First-principles data

The etch step PF3(g) → F (on 1 Al) + PF2 (on 1 Al and 1 O) (PF3 breaking its P-F bond) on bare α-Al2O3(0001) (1.37 nm² cell) was studied in r2SCAN+rVV10, where its scissile F–P bond length in the transition structure equals 1.86 Å.

Within r2SCAN+rVV10, the etch step PF3(g) → F (on 3 Sr and 1 Ti) + PF2 (on 1 O and 2 Sr) (PF3 breaking its P-F bond) on tetragonal SrTiO3(001) (clean, SrO-terminated) (1.21 nm² cell) (remark: the saddle covers only a later part of the step; the saddle may be that of another motion) is found to have a r(F-P) at the TS, bond broken of 2.66 Å and a lower bound on the magnitude of the transition-state imaginary frequency of 46 cm-1.

Within r2SCAN+rVV10, the etch step PF3(g) → F (on 2 Hf) + PF2 (on 1 Hf and 1 O) (PF3 breaking its P-F bond) on clean monoclinic HfO2(001) surface (1.06 nm² cell) (remark: the surface is metastable, as it has a lower form) is found to have a r(F-P) at the TS, bond broken of 1.86 Å and a lower bound on the magnitude of the transition-state imaginary frequency of 71 cm-1.

Within r2SCAN+rVV10, the etch step PF3(g) → F (on 1 In and 1 Zn) + PF2 (on 1 O) (PF3 breaking its P-F bond) on InGaZnO4 (amorphous, clean surface) (1.16 nm² cell) (remark: one patch of a glass that a learned potential made) is found to have a scissile F–P bond length in the transition structure of 1.68 Å.